First-principles data

Crystal	Space group	Case	Theory	Remark	Result
Na2CaSnSTe3	Cm, No. 8	-	PBEsol	-	calculated density 3.554 g cm⁻³; ⟨dNN⟩ 2.651 Å; length of lattice vector a 9.031 Å; b 9.495 Å; lattice parameter c 7.873 Å; β (conventional cell) 120.9 deg
RuAlCl6	R-3m, No. 166	+2% uniaxial strain along [0001], other dimensions held	r2SCAN+rVV10	not the ground state	total magnetic moment per atom 0.00 μB per atom
ordered MgSe0.25Te0.75	I-42m, No. 121	+0.8% biaxial strain in the (001) plane	PBEsol	-	static εr 7.9
W3N2	R-3m, No. 166	-	PBEsol	-	electronic DOS in a window of about ±0.2 eV centered on the Fermi energy 0.493 states/eV per atom; polarization-averaged intraband plasma energy 6.878 eV; Drude ħω_p (ab-plane component) 8.253 eV; Drude plasma energy ħω_p along the c axis 2.389 eV; directionally averaged resistivity–mean free path product 7.838 10⁻¹⁶ Ω m²; ρλ perpendicular to the c-axis 5.643 10⁻¹⁶ Ω m²